Calculated properties

GGA-PBEsol predicts that the band of the antisymmetric C-H stretch of CH3 bonded to N (6 modes per cell) at the reacting site after the step Si-H* + Hf(NEtMe)4 → Si-Hf(NEtMe)3* + HNEtMe on Si(111):H with one H on every atop site (slab model with a cell area of 1.2 nm²) (remark: not checked against measurements; the product may have lower forms) has an infrared band strength per cell for out-of-plane polarisation of 32 km/mol.